Calculated properties

Q: What does binary-encounter-Bethe (BEB) theory on G0W0 levels//ωB97X-D3(BJ) give for gaseous SiH2(py) (name: dihydrido(pyridine)silicon) (remark: not checked against measurements)?
A: The electron kinetic energy at the ionisation cross-section peak (E_peak) is 66 eV.

Q: What does binary-encounter-Bethe (BEB) theory on G0W0 levels//ωB97X-D3(BJ) give for gaseous ZnEt2(py) (name: diethyl(pyridine)zinc) (remark: not checked against measurements)?
A: The electron kinetic energy at the ionisation cross-section peak (E_peak) is 78 eV.

Task: estimate the binary-encounter-Bethe (BEB) theory on G0W0 levels//ωB97X-D3(BJ) result for gaseous OEt (name: ethoxyl radical) (remark: not checked against measurements; a structure keeps a stray imaginary mode).
Answer: electron kinetic energy at the ionisation cross-section peak (E_peak) 82 eV

Task: estimate the binary-encounter-Bethe (BEB) theory on G0W0 levels//ωB97X-D3(BJ) result for gaseous InMe2(NC4H8) (name: dimethyl(pyrrolidino)indium) (remark: not checked against measurements).
Answer: electron kinetic energy at the ionisation cross-section peak (E_peak) 72 eV

Task: estimate the binary-encounter-Bethe (BEB) theory on G0W0 levels//ωB97X-D3(BJ) result for gaseous SiMe(OEt)2 (name: diethoxo(methyl)silicon) (remark: not checked against measurements).
Answer: electron kinetic energy at the ionisation cross-section peak (E_peak) 76 eV

Task: estimate the binary-encounter-Bethe (BEB) theory on G0W0 levels//ωB97X-D3(BJ) result for gaseous CF2Cl2 (name: dichlorodifluoromethane) (remark: not checked against measurements).
Answer: electron kinetic energy at the ionisation cross-section peak (E_peak) 88 eV

Task: estimate the binary-encounter-Bethe (BEB) theory on G0W0 levels//ωB97X-D3(BJ) result for gaseous BHBr2 (name: dibromoborane) (remark: not checked against measurements).
Answer: electron kinetic energy at the ionisation cross-section peak (E_peak) 62 eV

Q: What does binary-encounter-Bethe (BEB) theory on G0W0 levels//ωB97X-D3(BJ) give for gaseous SnCl3(NEt2) (name: trichloro(diethylamido)tin) (remark: not checked against measurements)?
A: The electron kinetic energy at the ionisation cross-section peak (E_peak) is 70 eV.